Computed values

r2SCAN run on Ca₃RhSn (space group Fmmm) finished: absorption of a small sphere in water (400 to 700 nm) = 22 μm²/μm³, absorption of a small sphere in water (700 to 1350 nm) = 4.9 μm²/μm³
r²SCAN+rVV10 shifted to the HSE06 gap run on K2PoCl8 (space group C2/m) finished: refractive index at long wavelengths = 1.82, electronic permittivity = 3.31, refractive index at 589 nm = 1.88, birefringence at long wavelengths = 0.246, birefringence at 589 nm = 0.289, Abbe number = 18
r²SCAN+rVV10 run on Na2Ag2Br5 (space group Ima2) finished: energy of formation = -0.9 eV/atom
r2SCAN run on CoIr₆Ga₅ (space group Immm) finished: mean Bader charge (Co) = 0.57 e, mean Bader charge (Ir) = -0.85 e, mean Bader charge (Ga) = 0.90 e
r2SCAN run on TaNb₃C₂As₂ (space group P3m1) finished: mean Bader charge (Ta) = 1.64 e, mean Bader charge (Nb) = 1.49 e, mean Bader charge (C) = -1.90 e, mean Bader charge (As) = -1.14 e
r²SCAN+rVV10 run on SrCa₂Zn₂Si₂ (space group R-3m) finished: states at the Fermi level per eV per atom of its element (Sr 4d) = 0.28, states at the Fermi level per eV per atom of its element (Ca 3d) = 0.41, states at the Fermi level per eV per atom of its element (Zn 3d) = 0.006, states at the Fermi level per eV per atom of its element (Si 3p) = 0.14
r²SCAN+U run on RbFe(CO3)2 (space group R-3) finished: energy of formation = -1.7 eV/atom
r²SCAN+rVV10 run on HoH₂Br (space group R-3m) finished: hole mass (in the ab plane) = 0.18 m_e, hole mass (along c) = 40 m_e